β-germanium(IV) nitride (#176), (0001) face, film 6.2 angstroms in thickness
functional: HSE06@PBE
theoretical bandgap: 2.39 eV

orthorhombic Mg2Hg (#62), Al-for-Hg substitution, substitution level 1/8
functional: GGA-PBEsol
density of states within about 0.4 eV of the Fermi energy: 0.346 states/eV per atom